Calculated properties

Ag at the coincidence interface of Cu(111) with Ti-terminated TiN(111), one solute atom per 0.66 nm², matched at 4:3 surface cells, rotated by 30°, TiN strained by -2.4% and -2.4% by DFT (r2SCAN) (remark: not checked against measurements; an idealized interface, with no sites tried inside the TiN; the conductor would break within itself first) → fracture-surface segregation energy of a solute from a substitutional site in bulk Cu to the TiN fracture surface, negative if bound -0.67 eV
Si at the Σ3 (112)[1-10] symmetric tilt grain boundary in fcc Cu, one solute atom per 0.63 nm² by DFT (r2SCAN) (remark: not checked against measurements) → solute segregation energy at the fracture surface, lowest-energy site of both surfaces, relative to a substitutional site in bulk Cu (negative means attraction to the surface) -0.42 eV
Ag at the Cu(111)/TaN(0001) coincidence interface with Ta-terminated WC-type TaN, one solute per 0.66 nm² of interface, lattice-matched at 4:3 surface cells with a 30° twist, mismatch strain of -0.6% and -0.6% taken up by TaN by DFT (r2SCAN) (remark: not checked against measurements; an idealized interface, with no sites tried inside the TaN; the host has moments that may be an artifact; the conductor would break within itself first) → fracture-surface segregation energy of a solute from a substitutional site in bulk Cu to the TaN fracture surface, negative if bound -0.91 eV
Nb at the coincidence interface of Cu(111) with β-Si3N4(0001), one solute atom per 0.50 nm², matched at 9:1 surface cells, rotated by 0°, Si3N4 strained by -0.3% and -0.3% by DFT (r2SCAN) (remark: not checked against measurements; an idealized interface, with no sites tried inside the Si3N4; the conductor would break within itself first; the fracture surfaces are metastable) → surface segregation energy, substitutional solute in bulk Cu to the Cu fracture surface, negative if bound -0.04 eV